{"formula": "CoNi2Al4 (0001) surface", "sg": "R-3m", "case": "film thickness 12.9 Å", "xc": "HISS", "D(E) averaged from about 0.2 eV below to about 0.2 eV above EF [states/eV per atom]": 0.119}
{"formula": "CuSn2 (111) surface", "sg": "Fm-3m", "case": "film thickness 11.1 Å", "xc": "DFT (LDA)", "remark": "doubtful: it includes the strain energy of another functional's geometry", "surface energy per unit area [J/m²]": 0.7}
{"formula": "TaWMo14", "sg": "P4/mmm", "case": "Nb replacing Mo (site 3 of 5), substitution level 1/28", "xc": "DFT-HSE06", "ΔE_sub [eV]": -0.5}
{"formula": "InGaAsSb", "sg": "P222_1", "case": "Bi replacing Sb, substitution level 1/8", "xc": "DFT-HSE06", "computed energy gap between occupied and unoccupied states [eV]": 0.039}
{"formula": "Pt6Cu8SnPb", "sg": "P-1", "xc": "vdW-DF-cx", "remark": "doubtful: it includes the strain energy of another functional's geometry", "formation energy referenced to the C2/m phases of Pt3Cu4Sn and Pt3Cu4Pb [meV per atom]": 1.189}
{"formula": "ordered Ga0.4Al0.6N", "sg": "R3m", "case": "neutral missing N atom (site 1 of 5), 40-atom simulation cell", "xc": "DFT-r2SCAN", "remark": "doubtful", "total spin magnetic moment of the cell [μB]": 0.125, "maximum atom-resolved spin moment [μB]": 0.008}
{"formula": "Hf2NiAl3", "sg": "R-3m", "case": "Mn replacing Hf, substitution level 1/8", "xc": "DFT-r2SCAN", "remark": "doubtful: the run may have ended in a false, metastable or unconverged electronic or spin state", "D(E) averaged from about 0.4 eV below to about 0.4 eV above EF [states/eV per atom]": 0.648, "total spin magnetic moment of the cell [μB]": 0.089, "maximum atom-resolved spin moment [μB]": 0.017}
{"formula": "NbW2Ge2Si4", "sg": "I4mm", "xc": "SCAN+rVV10", "remark": "doubtful: it includes the strain energy of another functional's geometry", "formation enthalpy [eV per atom]": -0.3}
{"formula": "La8PtPd5", "sg": "I-4", "case": "Au replacing Pd (site 1 of 2), substitution level 1/10", "xc": "DFT-r2SCAN", "cell length a [angstrom]": 9.220, "unit cell dimension c [angstrom]": 9.171, "⟨d⟩ from the doped site to its 4 NNs [angstrom]": 3.029, "atomic volume change ΔΩ/Ω0 [%]": 0.585}
{"formula": "HfZrTi2N4 (110) surface", "sg": "P4mm", "case": "film thickness 4.4 Å", "xc": "PET-MAD-S 1.6 (machine-learned potential)", "surface energy per unit area [J/m²]": 1.5}
{"formula": "ordered Cs0.6Li0.4Br", "sg": "Cm", "case": "S replacing Br (3-fold site), substitution level 1/15", "xc": "DFT-r2SCAN", "ΔE_sub [eV]": 2.7}
{"formula": "NbVS5", "sg": "P2_1/m", "case": "two-dimensional crystal, layer count 2", "xc": "vdW-DF2", "vacuum work function [eV]": 5.2}
{"formula": "gold difluoride", "sg": "Cmce", "case": "two-dimensional crystal, 1 monolayer", "xc": "r²SCAN+D4", "D(E) averaged from about 0.2 eV below to about 0.2 eV above EF [states/eV per atom]": 0.605}
{"formula": "TaN", "sg": "I41md", "case": "(110) surface, 13.3 Å film", "xc": "MS0", "ionization energy [eV]": 3.1}
{"formula": "Ca2AuGe2", "sg": "C2/m", "xc": "r²SCAN+SOC", "remark": "doubtful: it includes the strain energy of another functional's geometry", "formation enthalpy [eV per atom]": -0.8}
{"formula": "Ta3Ru4Al (11-20) surface", "sg": "R-3m", "case": "film thickness 4.4 Å", "xc": "DFT-r2SCAN", "D(E) averaged from about 0.2 eV below to about 0.2 eV above EF [states/eV per atom]": 0.630}
{"formula": "RhNiCu2", "sg": "I-4m2", "xc": "DFT-PBEsol", "frequency of the lowest Γ-point optical mode (negative values denote imaginary frequencies) [1/cm]": 164.9}
{"formula": "La5Ir2Sn", "sg": "Fmmm", "case": "Bi substituting for Sn, 1 in 4", "xc": "DFT-PBEsol", "ΔE_sub [eV]": -0.3}
{"formula": "La3Ag3In (001) surface", "sg": "P-1", "case": "film thickness 14.6 Å", "xc": "r²SCAN+SOC", "remark": "doubtful: it includes the strain energy of another functional's geometry", "surface energy per unit area [J/m²]": 0.8}
{"formula": "PtBiS (001) surface", "sg": "P2_13", "case": "film thickness 6.3 Å", "xc": "DFT-HSE06", "ionization energy [eV]": 4.9}
{"formula": "SnBiSe3", "sg": "P21/m", "case": "(010) surface, 8.1 Å film", "xc": "DFT-HSE06", "electron affinity χ [eV]": 3.9}
{"formula": "RbAuC2", "sg": "P4/mmm", "case": "(110) surface, 12.6 Å film", "xc": "DFT-HSE06", "electron affinity χ [eV]": 2.3}
{"formula": "HNiOCl", "sg": "Cm", "xc": "BEEF-vdW", "maximum atom-resolved spin moment [μB]": 1.529}
{"formula": "GaAlNP (110) surface", "sg": "Pmc2_1", "case": "film thickness 9.1 Å", "xc": "DFT-r2SCAN", "electron affinity χ [eV]": 3.7}